Simulation summary

r2SCAN+D3(BJ) gives a two-dimensional crystal of ordered In0.5Al0.5Cl3 [C2] (thickness of 3 layers) an electron affinity of 3.8 eV.
HSE06 hybrid DFT predicts that a (001)-oriented InIrO4 surface [P2/c] (film 7.9 angstroms in thickness) (remark: doubtful) has an electron affinity of 6.1 eV.